First-principles data

r²SCAN run on Ta3V8Al (space group P3m1) finished: avg. Bader charge (Ta) = 0.18 e, avg. Bader charge (V) = -0.09 e, avg. Bader charge (Al) = 0.17 e
r²SCAN run on Sr4PdPt (space group I4_1/amd) finished: avg. Bader charge (Sr) = 1.19 e, avg. Bader charge (Pd) = -2.27 e, avg. Bader charge (Pt) = -2.48 e